Calculated properties

When a Zr atom occupying a Hf lattice site adjacent to a W atom occupying a Hf lattice site in monoclinic hafnium oxide (charge +1, spin 1/2, about C1 symmetry, nucleus: W with 7 O at 1.91 to 2.21 Å, part of the defect and with the most spin) is calculated with r2SCAN on HSE06 geometries (remark: transition-metal guests' couplings missed their lab check; the orbital term is left out, and may be large; the isotropic part lacks core polarization; in a test radical the isotropic part was over 25% off the all-electron value), the ¹⁸³W anisotropic HFCC (A∥ − A_iso)/2 is 33.9 MHz.
We ran one-shot HSE06 on r2SCAN+rVV10 orbitals and geometries on a free-standing (011) film of 8 cation layers cut from polar orthorhombic (Pca21) Hf0.5Zr0.5O2 (polar axis c, Hf and Zr in alternate planes, with 1 × (O replaced by 2 F) on each face per 37 Å² cell, faces named by its polarization as cut) (remark: not checked against measurements; the film left that phase as it relaxed, and what it became depends on the search; the bare film is only metastable) and found that its reaction energy relative to the bare film per O replaced by 2 F, consuming HF and releasing H2O (negative if favorable) is -2.987 eV.
We ran r2SCAN+rVV10 on isolated W_ad on Cu(100) with a 1/4 ML Cl adlayer (remark: this method missed its lab check on metal adatoms; the adatom is metastable, as it's lower once it enters or rearranges the surface; functionals disagree on its spin; the added element's arrangement is assumed) and found that its ΔE_ads from the free atom (negative = exothermic) is -5.014 eV.
We ran DFT-r2SCAN on Si on Y's site next to a vacancy of O in cubic Y2O3 (Ia-3) (charge +3, on the Y site with 6 O at 2.25 to 2.33 Å) and found that its Q_Y (Bader, single atom at r = 4.6 Å from the defect centre) is 2.20 e.
We ran binary-encounter-Bethe (BEB) theory on Hartree-Fock orbitals with an ωB97M-V threshold on gaseous MgH(vinyl) (name: hydrido(vinyl)magnesium) (remark: this method missed its lab check) and found that its maximum total ionisation cross section by electron impact is 8.75 Å².
When interstitial O atom in the vicinity of the a-La2O3/a-SiO2 interface (2.0 Å into the amorphous SiO2 from interface 1, bonded to 1 La + 1 O + 1 Si at charge 0, bonded to 2 Si at charge -2) is calculated with HISS (remark: one site in one model; a metastable level in HSE06; includes a wider rearrangement of the stack; the defect moves or rebonds away from this site; its depth differs with its charge; the same calculation in HSE06 missed its lab check), the (-1/-2) charge transition level above the VBM of amorphous La2O3 is 0.34 eV.
We ran optB88-vdW//rev-vdW-DF2 on the reaction Al(CH3CH(CH2)CH3)3* → Al(CH3CH(CH2)CH3)2* + CH3CH(CH2)CH3* on Al-terminated RuAl(100) precovered with 2.5 (Cp) per nm² (1.61 nm² cell) (remark: the same calculation in rev-vdW-DF2 missed its lab check on clean surfaces' barriers) and found that its E_TS − E_IS, with the adsorbed reactant as initial state is 0.75 eV and its saddle-point energy with respect to the gaseous reactant is -0.48 eV.
When tungsten substituted on the hafnium site at the 180° domain wall on (100) in ferroelectric Pca2_1 HfO2 (DW type: tetragonal pattern conserved with no polar-layer offset, charge: +2, defect position in nonpolar parent cell: (0, 0, 0), DW area per defect: 51 Å²) is calculated with PBEsol on r2SCAN+rVV10 geometries (remark: not checked against measurements; uncorrected for its images' field, which can attract the wall), the energy difference between the two domains (absolute value) is 0.007 eV.
We ran TASK on r2SCAN geometries on P-substituted GaSb (F-43m, 3.12% P occupancy on the Sb site, 5.5×10²⁰ cm⁻³) (ordered doping with neutral centers, lattice parameters constrained to undoped r2SCAN+rVV10 values, excluding spin-orbit coupling) (remark: not checked against measurements) and found that its calculated E_g (undoped host) is 0.891 eV.
When polar orthorhombic ZrO2 (S.G. 29, Pca21), 3.12% O site vacancies, uncompensated ((001) film, -2% biaxial, Zr32O62 cell, uniform reversal (polar and spacer layers interchange)) is calculated with DFT-PBEsol (remark: not checked against measurements; an electronic state is unsure), the ΔE between final and initial polarization states, E_final − E_initial, with dopants kept on their original sites is 8.5 meV per formula unit and the half the switched polarization along c is 61.8 μC cm⁻².
When one N2 molecule in amorphous Nb2O5 (at one cell's bottleneck, in a ring of 5 Nb and 5 O atoms, centred 1.98 Å from the nearest atom of the undisturbed glass, closest contact N to O 2.29 Å, at the transition state) is calculated with r2SCAN+rVV10 (remark: a learned potential made the glass; bonds of the glass change), the total Bader charge of the molecule is -0.09 e, the intramolecular bond length is 1.117 Å, the maximum displacement magnitude among the glass matrix atoms is 0.74 Å, the distortion energy of the glass matrix is 1.14 eV and the residual strain energy E_strain after removing the gas is 0.11 eV.
When hexagonal Co (cobalt) (P63/mmc) (under uniaxial tension along [0001], all other stress components relaxed) is calculated with DFT-PBEsol (remark: past the first instability in PBEsol), the volumetric strain at a tensile strain of 27.5% is 19.2 %, the volumetric strain at a tensile strain of 30% is 21.2 %, the volumetric strain at a tensile strain of 32.5% is 23.2 % and the volumetric strain at a tensile strain of 35% is 25.2 %.
When the reaction Sn* + 4 F* + 2 Si(CH3)3(OCH3)(g) → Sn vacancy + SnF2(OCH3)2(g) + 2 SiF(CH3)3(g) at a top Sn atom (originally bonded to 5 O and 1 F) on fluorinated (110)-oriented rutile SnO2 with a surface fluorine concentration of 9.3 atoms nm⁻² (in-plane supercell area: 1.29 nm2) is calculated with RPBE//r2SCAN+rVV10 (remark: r2SCAN+rVV10 missed its lab check on which materials etch; its electronic state is in doubt; sensitive to the slab's thickness), the overall reaction energy, normalized per atom removed is 2.02 eV.
We ran r2SCAN+rVV10 on zinc blende Al0.75Sc0.25N with Ca on 4.17% of the cation sites and Si on 4.17% of the cation sites (stress-free, one quasi-random Al32Sc12Si2Ca2N48 cell) (remark: not checked against measurements) and found that its lattice parameter a is 4.516 Å.
When a Pd atom occupying a Ti lattice site in rutile (titanium dioxide) (charge -2, spin 1, about D2h symmetry, nucleus: Ti with 6 O at 1.86 to 2.03 Å, 3.53 Å from the atom with the most spin, mean of 4 alike) is calculated with DFT-HSE06 (remark: hardly checked against measurements for such a metal; much of the isotropic part may be the PAW potential's error; the orbital term is left out, and may be large), the smallest-magnitude principal value of the ⁴⁷Ti hyperfine tensor is 0.08 MHz, the principal titanium-47 hyperfine parameter of intermediate magnitude is 0.32 MHz, the principal value of A(⁴⁷Ti) with the largest magnitude is 0.95 MHz and the core contribution to A_iso(⁴⁷Ti) is 0.63 MHz.
When the reaction [Ge(H2O)4]²⁺ + C6H4O2²⁻ ⇌ [Ge(C6H4O2)(H2O)] + 3 H2O in aqueous solution (ligand, in any protonation state: catecholate) is calculated with ωB97M-V/SMD//B3LYP-D4 with no outer waters (remark: this method missed its lab check; the method's mean absolute error on like measurements is 9.3 log units), the log10 of the complex formation constant at 25 °C is 52.1 and the standard Gibbs free energy of reaction at 25 °C is -297.6 kJ/mol.
When an O atom (bonded to 3 In; 2.77 Å from the defect) at an O vacancy holding two H (charge 0; as two H on metals; the missing O was bonded to 3 In and 1 Zn; nearest metals In at 2.0 Å, In at 2.1 Å, In at 2.4 Å, Zn at 2.7 Å and In at 3.3 Å) in amorphous InZnO_x (In/Zn = 2/1) is calculated with LAK on r2SCAN geometries (remark: such values missed their lab check; a learned potential made the glass), the C_Q(¹⁷O) is 4.46 MHz.
When the oxidation of the Si–Ge bond in SiH(OH)2-GeH3 (a cluster model of SiGe) by aqueous H2O2 in the presence of HF (1 mol dm⁻³ preassociated etchant, 3 further water molecules treated explicitly, oxidation in more than one elementary step) is calculated with ωB97M-V/SMD//B3LYP-D4 (remark: this method missed its lab check), the ΔG of the reactant complex vs. separated reactants (25 °C) is 13.2 kJ/mol, the ΔG_TS1 referenced to the separate reactants (Si–O bond making and H transfer, T = 25 °C) is 63.6 kJ/mol, the relative free energy ΔG of the adduct IM1 at 25 °C (separated reactants taken as zero) is 62.1 kJ/mol, the Gibbs energy ΔG of transition state 2 (transfer of hydrogen) relative to the infinitely separated reactants at 25 °C is 66.1 kJ/mol, the ΔG of the second intermediate vs. separated reactants (adduct, 25 °C) is 45.1 kJ/mol and the free energy of transition state 3 relative to the isolated reactants, Ge-O bond forming while the Si-Ge and O-O bonds break with H transfer, 25 °C is 85.3 kJ/mol.
We ran r2SCAN+rVV10//rev-vdW-DF2 on HCOOH* → CHOH* + O* on Cp-precovered Rh(211) (1.7 Cp/nm²) (periodic surface cell of 1.78 square nanometres) (remark: the same calculation in rev-vdW-DF2 missed its lab check on clean surfaces' barriers; the barrier may be too high, as the path starts above the reactants' lowest state; the search may have missed a lower arrangement of the layer; any barrier to entering the layer is left out; the slab's lower magnetic state isn't used) and found that its saddle-point energy with respect to the gaseous reactant is -0.11 eV.
We ran rev-vdW-DF2 on r2SCAN+rVV10 geometries on one N2 molecule in glassy CaMgSi2O6 (most stable site in a single supercell, center 1.94 Å from the nearest unperturbed host atom, shortest guest–host distance d(N–Mg) = 2.33 Å) (remark: not checked against measurements; a learned potential made the glass; bonds of the glass change) and found that its solution energy E_sol (gas-phase reference, negative = bound) is 0.68 eV.
When the band of the antisymmetric deformation of CH3 bonded to Ge (2 modes per cell) at the reacting site after the step GeH3CH3(g) → GeH2CH3* + H* (at the two atoms of one dimer (bare Si and bare Si)) on clean Si(001)-2×1 (2.4 nm² cell) is calculated with r2SCAN+rVV10 (remark: not checked against measurements; the product may have lower forms), the surface-normal component of the infrared intensity per cell is 4.2 km/mol.
When a free-standing 1 nm diameter [111] nanowire of ScAl (Pm-3m) (24 atoms per repeat, as Al12Sc12) is calculated with RPBE on rescaled r2SCAN geometries (remark: partly reconstructed from the ideal cut), the DOS at E_F is 0.726 states/(eV atom).
When a Zn atom occupying a Ga lattice site adjacent to a N atom occupying an O lattice site in β-gallium oxide (charge +3, spin 1/2, on the Ga site with 4 O at a mean 1.84 Å and the O site with 3 Ga at a mean 1.91 Å, about Cs symmetry, nucleus: Ga with 4 O at 1.78 to 1.97 Å, 2.64 Å from the atom with the most spin, mean of 2 alike) is calculated with DD-PBE0 on HSE06 geometries, the ⁶⁹Ga quadrupolar coupling constant C_Q is 46.1 MHz and the site spin magnetisation (Voronoi-cell integration) is 0.011 electrons.
We ran r2SCAN+rVV10 on antipolar orthorhombic (Pbca) HfO2 with Mg on 6.25% of the cation sites and compensating vacancies on 3.12% of the O sites (clamped to the polar phase's (111) plane at 0% biaxial strain, in its own lowest orientation, one quasi-random Hf30Mg2O62 cell) and found that its average AIM (Bader) charge of Mg is 1.77 e, its average AIM (Bader) charge of Hf is 2.72 e and its average AIM (Bader) charge of O is -1.38 e.
We ran LAK on r2SCAN geometries on a Ga atom (bonded to 4 O; 3.88 Å from the defect) at an O vacancy with one H 4.1 Å away (charge +1; as H on metal; the missing O was bonded to 2 Ga and 1 Zn; the metals nearest to the vacant site are Zn at 2.0 Å, Ga at 2.5 Å, Ga at 3.3 Å, In at 3.6 Å and In at 3.7 Å) in InGaZnO4 (amorphous, low density, 4.75 g/cm³) (remark: such values missed their lab check; a learned potential made the glass; includes a lasting rearrangement of the glass; the sign means little, as η is near 1) and found that its ⁷¹Ga NMR quadrupolar coupling parameter C_Q is 21.2 MHz.
When gaseous MoCp(CO)(NO) (name: carbonyl(cyclopentadienyl)(nitrosyl)molybdenum) is calculated with G0W0@ωB97X-D3(BJ)//ωB97X-D3(BJ) (remark: not checked against measurements), the binding energy of occupied level 13, counted from the highest, with levels of like energy grouped is 18.1 eV, the binding energy of occupied level 14, counted from the highest, with levels of like energy grouped is 18.5 eV, the binding energy of occupied level 15, counted from the highest, with levels of like energy grouped is 20.7 eV, the binding energy of occupied level 16, counted from the highest, with levels of like energy grouped is 23.1 eV, the binding energy of occupied level 17, counted from the highest, with levels of like energy grouped is 27.4 eV and the binding energy of occupied level 18, counted from the highest, with levels of like energy grouped is 33.6 eV.
We ran HSE06 ΔSCF on r2SCAN+rVV10 geometries on a Hf atom (in C16H41HfN4; bonded to 4 N, and to O of the surface) of reacted Hf(NEt2)4 (turned into C16H41HfN4 (with H from the slab, on O)) on OH-terminated m-ZrO2(-111) (4.5 bridging OH nm⁻²) (at a coverage of 0.56/nm²) (remark: its lab check passed, but had no case like this; its calibration, in a metal, may not carry over; other products may be lower; less sure for a transition metal in a compound) and found that its E_B(Hf 4f7/2) (adsorbate-free surface E_vac = 0, calibrated to one experimental line) is 20.07 eV.
We ran DFT-r2SCAN on BP (F-43m) at 6.25% C occupancy of the P site (2.7×10²¹ C atoms per cm³) (periodic neutral impurities, r2SCAN lattice of the undoped host, spin-orbit coupling neglected) (remark: the same calculation in HSE06 missed its lab check) and found that its m*_h,opt is 0.449 m₀ and its intraband plasma frequency is 2.87 eV.
When the band of the W-F stretch of F bonded to Ru and W (mixed with the skeletal bend at W bonded to five F and three Ru; the lower in wavenumber of 2 such; one mode per cell) at the reacting site after the step WF6 → WF5* + F* on bare Ru(0001) (1.0 nm² cell) is calculated with rev-vdW-DF2 (remark: such values missed their lab check in r2SCAN+rVV10; the product may have lower forms), the harmonic frequency ω is 356 cm-1.
We ran DD-PBE0 on r2SCAN geometries on amorphous Si3N4 with one added V atom (Fermi level at the middle of the band gap) (remark: not checked against measurements; a learned potential made the glass; no lower charge was tried; the guest binds to a flaw of the glass in some cells) and found that its most stable charge state is 0.00 e.
We ran optB88-vdW//rev-vdW-DF2 on the reaction TiCl4* + H* → TiCl3* + HCl* on Si-terminated C54-TiSi2(111) precovered with 17.6 H per nm² (1.36 nm² cell) (remark: the same calculation in rev-vdW-DF2 missed its lab check on clean surfaces' barriers; the surface itself rearranges; the layer has a lower arrangement that the search missed; the barrier may be too high, as the path starts above the reactants' lowest state; the layer rearranges into a higher form than its reference, and a lower one may exist; the search may have missed a lower arrangement of the layer; may include a further rebuilding of the surface) and found that its E_act vs. separately adsorbed reactants is 2.00 eV.
When an ordered monolayer of the carboxylic acid C7H5F9O2 (R-COOH → RCOO* + ½ H2, R = 1H,1H,2H,2H-perfluorohexyl) on bare Ir(111) (2.24 molecules per nm², 1 per cell) is calculated with BEEF-vdW on rev-vdW-DF2 geometries (remark: not checked against measurements), the bare-substrate work function is 5.72 eV.